Si–Co–Si-terminated CoSi2(111) dosed from the pristine state to 12.8 adsorbed N per nm², simulation cell with a 1.10 nm² cross-section parallel to the surface; r2SCAN+rVV10 (remark: a rebuilt layer, which a real surface needn't reach; from a provisional projection); mean N-Si ICOHP for added nitrogen bonded to 3 Si: -7.70 eV; mean N-Si bond order (ICOBI) for added N bonded to 3 Si: 0.78